DFT results

A Br dopant on a Cl site in B2 caesium chloride (1-in-16 replacement) was studied in vdW-DF-C09 (remark: doubtful: it includes the strain energy of another functional's geometry), where its substitution energy equals 0.30 eV.

Measurements on undoped InGaO3 (β-Ga2O3 type, C2/m) find a band gap of 3.3 eV (approximate). A W dopant on an In site in rhombohedral InGaO3 [R3c] (1-in-8 replacement) was studied in PBEsol (remark: doubtful: the moment doesn't fit the electron count, so bands are partly filled on this k-mesh), where its calculated widest gap near the Fermi level equals 1.793 eV and its calculated gap between filled and empty levels equals 0.000 eV.

hexagonal La2Zn6PbSi3 [P-6m2] was studied in r2SCAN, where its volume equals 19.6 Å³ per atom.

trigonal Ga6As5N [P31m] was studied in PBEsol, where its formation energy equals -0.28 eV per atom.